Compound & Case & Method & Remark & Result \\
\hline
Ta substituting for Al at the coincidence interface of RuAl(110) with O-terminated α-quartz SiO2(0001) & one solute atom per 1.26 nm², matched at 10:6 surface cells, rotated by 0°, SiO2 strained by 1.1% and -1% & RPBE & not checked against measurements; an idealized interface, with no sites tried inside the SiO2; the partner has distorted; the host has moments that may be an artifact; the interface was relaxed in a higher electronic state & segregation energy at the most stable site, relative to a substitutional site in bulk RuAl (negative = favorable segregation) 0.44 eV \\
Mn substituting for Al at the Σ7 (321)[-111] symmetric tilt grain boundary in CsCl-type RuAl & substituting for Al 2.3 Å from the boundary plane, one solute atom per 1.00 nm² & r²SCAN & not checked against measurements & segregation energy relative to a substitutional site in bulk RuAl (negative = favorable segregation) 0.04 eV \\
cobalt on Ru sites in the RuAl(110) / Ta-terminated WC-type TaN(0001) coincidence interface & interfacial solute density of one atom per 1.51 nm², 6:10 surface cells in coincidence at 24.7°, TaN side strained by 1.6% and -0.5% & GGA-PBEsol & not checked against measurements; an idealized interface, with no sites tried inside the TaN & segregation energy at the most stable site, relative to a substitutional site in bulk RuAl (negative = favorable segregation) -0.05 eV \\
Mn_Ru substitutional defect at the coincidence-site interface of RuAl(110) and cubic (3C) SiC(111) with Si termination & substituting at the most open Ru lattice site, areal density one solute per 1.64 nm², 13:20 cell matching, rotation angle 16.1°, SiC in-plane strains of 0.8% and -1.3% & r²SCAN & not checked against measurements; an idealized interface, with no sites tried inside the SiC & segregation energy relative to a substitutional site in bulk RuAl (negative = favorable segregation) 0.45 eV \\